Within r2SCAN-D4//ωB97X-D3(BJ), the gas-phase electron–IrO2F2 collision process yielding the IrOF2⁺ fragment ion, a neutral O atom and 2 free electrons (remark: not checked against measurements) is found to have a thermodynamic threshold energy at 0 K of 14.04 eV.
Within RPBE//rev-vdW-DF2, CH2CH(ads) on Ru(10-11) (remark: the same calculation in rev-vdW-DF2 missed its lab check) is found to have a formation energy with CH4(g) and H2(g) as reference states of 1.94 eV.
Within transition-state theory with Eckart tunneling on r2SCAN-D4//ωB97X-D3(BJ), In(CH3)3 + SiH4 → In(SiH3)(CH3)2 + CH4 (silylation, gas phase) (remark: not checked against measurements) is found to have a log₁₀ of the rate coefficient in cm³ molecule⁻¹ s⁻¹ at 100 °C in the high-pressure limit of -29.9, a log₁₀ of the rate coefficient in cm³ molecule⁻¹ s⁻¹ at 200 °C in the high-pressure limit of -26.5, a log₁₀ of the rate coefficient in cm³ molecule⁻¹ s⁻¹ at 300 °C in the high-pressure limit of -24.2 and a log₁₀ of the rate coefficient in cm³ molecule⁻¹ s⁻¹ at 400 °C in the high-pressure limit of -22.5.
Within CCSD(T)//ωB97X-D3(BJ), the process ZrI(g) + e⁻ → Zr⁺(g) + I(g) + 2e⁻ (remark: not checked against measurements; includes a large, rough spin-orbit shift; a ground state's spin is unsure; an atom's spin-orbit lowering may be too small) is found to have a thermodynamic threshold energy at 0 K of 9.65 eV.
Within ωB97M-V//PBE0-D3(BJ), the gas-phase reaction AlH2(MeCp) → AlH3 + cyclo[C(CH2)CHCHCHCH] (remark: this method missed its lab check) is found to have a molar reaction enthalpy at 298 K of 209.8 kJ mol⁻¹.
Interstitial H (charge 0; as H on metal; nearest metals Zn at 1.8 Å, Zn at 1.9 Å, Zn at 3.0 Å, Ga at 3.2 Å and Zn at 3.3 Å) in amorphous GaZnO_x (Ga/Zn = 1/1) was studied in LAK on r2SCAN geometries (remark: not checked against measurements; a learned potential made the glass; the structure isn't a minimum in HSE06; this form is never the stable one in HSE06), where its standard deviation σ of the entire In, Ga and H hyperfine pattern in ESR equals 12.8 mT, its square root of the second central moment of the full EPR spectrum due to In, Ga and H hyperfine interactions without the nucleus contributing most equals 1.5 mT and its PR_spin (fraction of cell, ≈160 atoms) equals 0.054.
The reaction N-H* + Hf(OtBu)4 → N-Hf(OtBu)3* + tBuOH (Hf(OtBu)4 = tetrakis(tert-butoxo)hafnium) at a full inhibitor layer of butanal (bound by butanal → C4H8O*; 0.9 per nm²) on amorphous Si3N4 with 4.3 NH2 and 4.3 NH per 100 Å² of surface (slab cell with a surface area of 1.16 nm²) was studied in r2SCAN+rVV10 (remark: not checked against measurements; an unconfirmed saddle; crowded by its periodic images; its edge-sharing tetrahedra may be unusually reactive; one patch of a glass that a learned potential made; the slab has a lower form), where its transition-state energy relative to the adsorbed state equals 0.64 eV.
the unimolecular decomposition of WH3(g) to WH2(g) and H(g) was studied in ωB97M-V//ωB97X-D3(BJ) (remark: not checked against measurements), where its 0 K bond dissociation energy equals 2.93 eV.
Within r2SCAN+rVV10, the reaction BH3(g) → BH2* + H* (dissociative adsorption; BH2 goes to the C atom and H to the Si atom) at an atom of a step's edge and a top atom bonded to it (bare C and bare Si) on otherwise H-covered 4H-SiC(0001) with bilayer steps (2.62 nm² cell) (remark: the adsorbed state is at another site) is found to have a ZPE correction to the adsorption energy of the unreacted adsorbed state of 0.12 eV.
Ti on Hf's site next to interstitial F in monoclinic HfO2 [P21/c] (in its lowest form at each charge) was studied in DD-r2SCAN (remark: the pair may not be bound; not checked against measurements), where its charge-state -3 relaxation volume, Fermi level pinned to the valence band edge equals 9.8 Å3 and its defect relaxation volume in charge state -3 at EF = E_CBM equals 6.0 Å3.
Within r2SCAN meta-GGA, a Zn atom (bonded to 4 O; 2.69 Å from the defect) at interstitial H (charge +1; as a hydroxyl; nearest metals Ga at 2.5 Å, Zn at 2.6 Å, Zn at 2.6 Å, Zn at 2.7 Å and Zn at 2.7 Å) in amorphous indium gallium zinc oxide with an atomic ratio of In:Ga:Zn = 1:3:2 (remark: such values missed their lab check; a learned potential made the glass) is found to have a ⁶⁷Zn NMR quadrupolar coupling parameter C_Q of -12.3 MHz and a ηQ of 0.23.
Within DFT-LDA, Ge-alloyed polar Pca2₁ Hf0.5Zr0.5O2 with Ge on 6.25% of cation sites (Hf15Zr15Ge2O64 SQS supercell, one configuration, matched to the polar phase's (001) plane at 0% biaxial strain, own lowest-energy orientation) (remark: not checked against measurements) is found to have a ΔE relative to the polar Pca2_1 film of 0.0 meV per formula unit.